Calculated properties

| compound | symmetry | system | theory | remark | surface energy [J/m²] |
|---|---|---|---|---|---|
| rock-salt InN(0 0 1) slab | - | 7.1 Å film | GGA-PBE | - | 0.75 |
| Cs2TeCl6(1 1 1) slab | Fm-3m, #225 | 5.8 Å film | DFT-LDA | - | 0.12 |
| Cu3Al | Pmmn | (100) surface, 4.2 Å film | r²SCAN | doubtful: it includes the strain energy of another functional's geometry | 1.49 |
| HfTiO4 | P-421m | (100) surface, 9.3 Å film | GGA-PBE | doubtful: it includes the strain energy of another functional's geometry | 0.85 |